* HfTaS3Te (space group P3m1): RPA@r2SCAN enthalpy of formation -1.20 eV atom⁻¹
* ordered CoAl0.5In0.5 (space group P-3m1): r2SCAN meta-GGA enthalpy of formation -0.13 eV atom⁻¹
* θ-MnN (space group I4/mmm): MACE-MPA-0 (machine-learned potential) enthalpy of formation -0.29 eV atom⁻¹
* Al4CuPd2 (space group R-3m): mBEEF (remark: doubtful: it includes the strain energy of another functional's geometry) enthalpy of formation -0.74 eV atom⁻¹